Calculated properties

AgCu$_{2}$Ru (P3m1, #156) by MS2 → D(E) averaged from about 0.2 eV below to about 0.2 eV above E$_{F}$ 0.747 states/eV per atom, mean Fermi velocity ⟨v$_{F}$⟩ 4.372 10⁵ m/s
anti-NiAs-type niobium nitride, under uniaxial strain of +0.8% in the [0001] direction by HSE12 → D(E) averaged from about 0.2 eV below to about 0.2 eV above E$_{F}$ 0.109 states/eV per atom, elastic strain energy 1.455 meV atom⁻¹, longitudinal stress in uniaxial tension (+) or compression (−) 5.471 GPa
Ga$_{2}$MgNb (P4/mmm, #123), in the MgZrGa$_{2}$ lattice by HSE06 hybrid DFT → D(E) averaged from about 0.2 eV below to about 0.2 eV above E$_{F}$ 0.369 states/eV per atom, mean Fermi velocity ⟨v$_{F}$⟩ 7.448 10⁵ m/s
TaSe2 (R-3m), -2.25% uniaxial strain along [11-20], other dimensions held by rVV10 → D(E) averaged from about 0.2 eV below to about 0.2 eV above E$_{F}$ 0.559 states/eV per atom, mean Fermi velocity ⟨v$_{F}$⟩ 4.924 10⁵ m/s, elastic strain energy 4.382 meV atom⁻¹, longitudinal stress in uniaxial tension (+) or compression (−) -2.777 GPa
CrGaMn$_{2}$ (Fm-3m, #225) by BLYP (remark: doubtful) → D(E) averaged from about 0.2 eV below to about 0.2 eV above E$_{F}$ 0.992 states/eV per atom, mean Fermi velocity ⟨v$_{F}$⟩ 2.652 10⁵ m/s, spin polarization near E$_{F}$ -37.09 %, largest on-site spin moment 3.359 μ_B
ordered RhGa$_{0.25}$Al$_{0.75}$ (P4/mmm, #123) by rev-vdW-DF2 → D(E) averaged from about 0.2 eV below to about 0.2 eV above E$_{F}$ 0.325 states/eV per atom
AuGaNSr$_{2}$ (P4/mmm, #123) by r2SCAN+SOC → D(E) averaged from about 0.2 eV below to about 0.2 eV above E$_{F}$ 0.468 states/eV per atom
tantalum monohydride (TaH) (Cccm, #66) by r2SCAN meta-GGA → D(E) averaged from about 0.2 eV below to about 0.2 eV above E$_{F}$ 0.220 states/eV per atom, mean Fermi velocity ⟨v$_{F}$⟩ 6.803 10⁵ m/s, shear modulus (VRH average) 76.88 GPa, E$_{VRH}$ 206.1 GPa, Hill-averaged Poisson ratio 0.341, longitudinal sound speed in the polycrystalline material 4.640 km/s
Pt8NiPd (P4/m), -1.6% biaxial strain in the (001) plane by r2SCAN meta-GGA (remark: doubtful: the cells may be in different spin or electronic states, so their differences needn't come from the stated change) → D(E) averaged from about 0.2 eV below to about 0.2 eV above E$_{F}$ 1.222 states/eV per atom, spin polarization near E$_{F}$ -8.34 %, largest on-site spin moment 1.093 μ_B, elastic strain energy 4.430 meV atom⁻¹, ⟨σ$_{∥}$⟩ (tension positive) -4.335 GPa
MoPt$_{3}$ (I4/mmm, #139) by DFT-LDA → D(E) averaged from about 0.2 eV below to about 0.2 eV above E$_{F}$ 0.753 states/eV per atom, mean Fermi velocity ⟨v$_{F}$⟩ 4.358 10⁵ m/s
CaAuSb (P63mc) by DFT (PBEsol) → D(E) averaged from about 0.2 eV below to about 0.2 eV above E$_{F}$ 0.065 states/eV per atom, shear modulus (VRH average) 32.43 GPa, E$_{VRH}$ 83.07 GPa, second-order elastic constant C$_{11}$ 132.5 GPa, second-order elastic constant C$_{12}$ 71.86 GPa, second-order elastic constant C$_{13}$ 39.35 GPa
D019 WCo3 (P63/mmc) by DFT-LDA → D(E) averaged from about 0.2 eV below to about 0.2 eV above E$_{F}$ 0.924 states/eV per atom, spin polarization near E$_{F}$ -1.61 %, largest on-site spin moment 0.233 μ_B
Pt2Al (Fm-3m) by vdW-DF3-opt2 → D(E) averaged from about 0.2 eV below to about 0.2 eV above E$_{F}$ 0.317 states/eV per atom, mean Fermi velocity ⟨v$_{F}$⟩ 9.599 10⁵ m/s
MoNW (P4/nmm, #129), in the VMoN lattice by optB86b-vdW → D(E) averaged from about 0.2 eV below to about 0.2 eV above E$_{F}$ 0.473 states/eV per atom
NbO$_{6}$Pb$_{2}$Ti (P4/mmm, #123) by PBEsol+U → D(E) averaged from about 0.2 eV below to about 0.2 eV above E$_{F}$ 0.257 states/eV per atom
RuAl4 (P-6m2), on the lattice of AgAl4 by HSE06 hybrid DFT → D(E) averaged from about 0.2 eV below to about 0.2 eV above E$_{F}$ 0.381 states/eV per atom
Nb7Ir (I4/mmm) by DFT-LDA → D(E) averaged from about 0.2 eV below to about 0.2 eV above E$_{F}$ 0.693 states/eV per atom
Au$_{6}$CdPd (I4/mmm, #139), 2 GPa by HSE06 hybrid DFT (remark: doubtful) → D(E) averaged from about 0.2 eV below to about 0.2 eV above E$_{F}$ 0.277 states/eV per atom
RuGe2 (C2/m), +1% uniaxial strain along [100] by mBEEF → D(E) averaged from about 0.2 eV below to about 0.2 eV above E$_{F}$ 0.134 states/eV per atom, elastic strain energy 1.510 meV atom⁻¹, longitudinal stress in uniaxial tension (+) or compression (−) 3.224 GPa
Al$_{2}$CaCuGa (I4mm, #107) by MS2 → D(E) averaged from about 0.2 eV below to about 0.2 eV above E$_{F}$ 0.341 states/eV per atom
Ge$_{2}$LaMnPd (I-4m2, #119), (110) in-plane biaxial strain of +2%, no out-of-plane cell relaxation by r2SCAN meta-GGA → D(E) averaged from about 0.2 eV below to about 0.2 eV above E$_{F}$ 0.318 states/eV per atom, spin polarization near E$_{F}$ 10.95 %, largest on-site spin moment 4.057 μ_B, elastic strain energy 10.44 meV atom⁻¹, ⟨σ$_{∥}$⟩ (tension positive) 4.075 GPa
CdPd (Pnma, #62) by SG4 → D(E) averaged from about 0.2 eV below to about 0.2 eV above E$_{F}$ 0.398 states/eV per atom
AlB3N3P (R3m) by AM05 → D(E) averaged from about 0.2 eV below to about 0.2 eV above E$_{F}$ 0.093 states/eV per atom
TaAl (I41/amd) by r2SCAN meta-GGA → D(E) averaged from about 0.2 eV below to about 0.2 eV above E$_{F}$ 0.529 states/eV per atom, mean Fermi velocity ⟨v$_{F}$⟩ 5.354 10⁵ m/s, free-carrier plasma energy averaged over all directions 5.092 eV, Drude plasma frequency for light polarized in the basal plane 4.262 eV, c-axis Drude plasma frequency 6.439 eV, direction-averaged ρλ 11.25 10⁻¹⁶ Ω m²